Calculated properties

At the MGGAC level, MnNi5 in P4/mmm (remark: not the ground state) shows a density of states N(E) averaged over approximately E_F ± 0.2 eV of 0.833 states/eV per atom, a spin polarization near the Fermi level of -63.70 % and a largest local spin magnetic moment μ_spin of 3.739 μB.
According to AFQMC, KBiS2 in P-3m1 has an atomisation energy per atom of 3.259 eV/atom.
At the PET-OMat-S (machine-learned potential) level, Ga3AlSb2As2 in Fmm2 shows a bulk modulus of 52 GPa.
According to hybrid DFT (HSE06), WAl3 intermetallic in P4/mmm, no. 123 has a V/N of 15.7 Å3/atom.
According to DFT (r2SCAN), Ca3Cd2Al intermetallic in P4/mmm, no. 123 has a V/N of 27.1 Å3/atom.
According to DFT (r2SCAN), Ge5S4Se in R-3m has a ΔE_f of -0.15 eV/atom.
According to DFT (PBEsol), Ba2InO3F in P4/nmm, no. 129 (+2% equibiaxial strain in (001)) has a strain-induced change in total energy of 6.171 meV/atom and a direction-averaged in-plane stress σ_ip (positive for tension) of 2.805 GPa.
At the rev-vdW-DF2 level, Sc5Co4Cu intermetallic in P4/mmm, no. 123 (remark: doubtful: it includes the strain energy of another functional's geometry) shows a ΔE_f of -0.39 eV/atom.
According to DD-r²SCANH, MgCd2HgSe4 in I-42m (-2.4% biaxial strain in the (001) plane) has a theoretical E_g^dir of 1.895 eV.
At the MACE-MPA-0 (machine-learned potential) level, Sn4S7O in P1, no. 1 (remark: without LO-TO splitting) shows a highest phonon wavenumber at q = 0 (without LO–TO splitting) of 712 cm-1.
According to DFT (LDA), cobalt gallium germanide (Co4Ga3Ge) in P4/mmm, no. 123 (uniaxial [110] strain of +1%) has a density of states N(E) averaged over approximately E_F ± 0.2 eV of 0.710 states/eV per atom, a spin polarization near the Fermi level of 20.38 % and a largest local spin magnetic moment μ_spin of 0.446 μB.
According to MACE-MPA-0 (machine-learned potential), PbSi4C2Ge3 in Imm2, no. 44 has a ΔE_f of 0.26 eV/atom.